First-principles data

Crystal; Space group; System; Theory; Remark; Result
(101) Li₃Cd₂SiAs surface; P4̄m2, #115; -; r²SCAN; may be polar; surface energy σ 0.57 J m⁻²
SiC; R3̄m, #166; temperature: 900, bands: hse06, carriers: holes, doping: 19; AMSET without the carriers' screening of phonons (r²SCAN's bands fitted to HSE06's, with spin-orbit coupling); -; "Seebeck coefficient calculated with AMSET at 900 K and a hole concentration of 10¹⁹ cm⁻³ 398 μV/K; p-type PF_max (AMSET, 900 K) 29.8 μW/(cm K²); (S²σ)_max for hole doping along the highest-PF axis (AMSET, T = 900 K) 30.8 μW/(cm K²); p-type power factor anisotropy at 900 K (AMSET, best-axis peak over worst-axis value at the same doping) 1.1; peak p-type ZT at 900 K with an assumed lattice thermal conductivity 1.37"